1. YPdIn [P-62m, No. 189]: r2SCAN meta-GGA interband contribution to ε2 at 0.5 eV 31, interband contribution to ε2 at 0.75 eV 27, interband contribution to ε2 at 1 eV 29, interband contribution to ε2 at 1.25 eV 29, interband contribution to ε2 at 1.5 eV 18, interband contribution to ε2 at 2 eV 14
2. Sr2CaIr [Pnma, No. 62]: r2SCAN meta-GGA interband contribution to ε2 at 0.5 eV 42, interband contribution to ε2 at 0.75 eV 21, interband contribution to ε2 at 1 eV 21, interband contribution to ε2 at 1.25 eV 21, interband contribution to ε2 at 1.5 eV 14, interband contribution to ε2 at 2 eV 14
3. Cu6AuZn2 [C2/m, No. 12]: r2SCAN meta-GGA interband contribution to ε2 at 3 eV 7.6, interband contribution to ε2 at 5 eV 5.2
4. Nb5Mo4Al [P4/mmm, No. 123]: r2SCAN meta-GGA interband contribution to ε2 at 0.5 eV 114, interband contribution to ε2 at 0.75 eV 79, interband contribution to ε2 at 1 eV 56, interband contribution to ε2 at 1.25 eV 47, interband contribution to ε2 at 1.5 eV 40, interband contribution to ε2 at 2 eV 32
5. SrPt2Sn2 [P4/nmm, No. 129]: r2SCAN meta-GGA interband contribution to ε2 at 3 eV 5.3, interband contribution to ε2 at 5 eV 6.5
6. SrMgPd2Ga [I-4m2, No. 119]: r2SCAN meta-GGA interband contribution to ε2 at 3 eV 6.8, interband contribution to ε2 at 5 eV 3.4
7. Ba2Ag3In4Ga [P-4m2]: r2SCAN meta-GGA interband contribution to ε2 at 0.5 eV 74, interband contribution to ε2 at 0.75 eV 43, interband contribution to ε2 at 1 eV 27, interband contribution to ε2 at 1.25 eV 26, interband contribution to ε2 at 1.5 eV 24, interband contribution to ε2 at 2 eV 12
8. YSc2Zr [Amm2, No. 38]: r2SCAN meta-GGA interband contribution to ε2 at 0.5 eV 41, interband contribution to ε2 at 0.75 eV 35, interband contribution to ε2 at 1 eV 30, interband contribution to ε2 at 1.25 eV 25, interband contribution to ε2 at 1.5 eV 25, interband contribution to ε2 at 2 eV 26